Computed values

formula, case, method, remark, "d_min(Al–Al) across the vacancy, q = +2 [Å]"
O-vacancy defect near the interface between Al₂O₃ and Al₀.₂₅Ga₀.₇₅N(0001), "Ga-face (0001) Al₀.₂₅Ga₀.₇₅N against a-Al₂O₃, interface 1, 0.8 Å into the amorphous side, local environment 2 Al + 1 Ga", DFT-HSE06, one site in one model, 3.18